Computed values

NbTiCN (11-20) surface [R3m], film thickness 4.6 Å
functional: GGA-PBE
specific surface energy: 2.92 J m⁻²